Computed values

Formula, Symmetry, Functional, Remark, Result
La3Mn2O7 (lanthanum manganese oxide), No. 139, DFT (PBEsol), doubtful, atomic volume 12.3 Å3/atom
SrMnNiAs2, I-4m2, DFT (r2SCAN), without LO-TO splitting, maximum zone-center phonon frequency (no LO-TO splitting) 262 1/cm